DFT results

1. NaNpO(PO4) (space group C2/c): r2SCAN shifted to the HSE06 gap n(589 nm) nearly ⊥ bc 1.68, n (E ∥ b, λ = 589 nm) 1.71, index of refraction at 589 nm for light polarized 3° from the c-axis 1.93
2. NpAcLi2F8 (space group I-4): r2SCAN shifted to the HSE06 gap refractive index perpendicular to the c axis at 589 nm 1.52, c-axis refractive index at 589 nm 1.55
3. ZnSr2SbAs (space group Cmc2_1): r2SCAN+rVV10 shifted to the HSE06 gap refractive index at 589 nm for light polarized along a 4.18, n (E ∥ b, λ = 589 nm) 3.66, c-axis refractive index at 589 nm 3.74
4. BiF3 (bismuth trifluoride) (space group P6_3/mmc): r2SCAN shifted to the HSE06 gap refractive index perpendicular to the c axis at 589 nm 1.90, c-axis refractive index at 589 nm 1.93 [experiment: BiF3 (phase not stated): refractive index = 1.74 (at 589 nm)]
5. K3HfS3 (space group C2/m): r2SCAN+rVV10 shifted to the HSE06 gap principal refractive index at 589 nm (13° from a) 1.22, n (E ∥ b, λ = 589 nm) 2.04, index of refraction at 589 nm for light polarized 24° from the c-axis 2.40
6. C6H18I4N2Pb (space group P21/c): r2SCAN shifted to the HSE06 gap+SOC n(589 nm) for E ⊥ bc 2.16, n (E ∥ b, λ = 589 nm) 2.28, c-axis refractive index at 589 nm 2.32
7. C12H11NO2S (space group P-1): r2SCAN+rVV10 shifted to the HSE06 gap principal refractive index at 589 nm (29° from a) 1.54, refractive index at 589 nm in a direction 21° from the b axis 1.98, index of refraction at 589 nm for light polarized 39° from the c-axis 2.34
8. C24H30Cl4N4O2 (space group P-1): r2SCAN+rVV10 shifted to the HSE06 gap refractive index at 589 nm in a direction 52° from the b axis 1.57, principal refractive index at 589 nm (41° from a) 1.86, index of refraction at 589 nm for light polarized 48° from the c-axis 1.99
9. ScBi2NaO6 (space group R3): r2SCAN shifted to the HSE06 gap refractive index perpendicular to the c axis at 589 nm 2.58, c-axis refractive index at 589 nm 2.68
10. C15H8BrNS2 (space group P-1): r2SCAN+rVV10 shifted to the HSE06 gap refractive index at 589 nm in a direction 8° from the b axis 1.61, principal refractive index at 589 nm (32° from a) 2.17, index of refraction at 589 nm for light polarized 27° from the c-axis 2.59
11. Sr2NI (strontium nitride iodide) (space group R-3m): r2SCAN+rVV10 shifted to the HSE06 gap refractive index perpendicular to the c axis at 589 nm 2.32, c-axis refractive index at 589 nm 2.39
12. GaLiNa2P2 (space group Cmce): r2SCAN shifted to the HSE06 gap refractive index at 589 nm for light polarized along a 3.17, n (E ∥ b, λ = 589 nm) 2.90, c-axis refractive index at 589 nm 3.05